| Formula | Space group | Functional | Remark | Highest phonon wavenumber at q = 0 (without LO–TO splitting) [cm^-1] |
|---|---|---|---|---|
| SnGeSi₂O₈ | C2/m | PBEsol | without LO-TO splitting | 846 |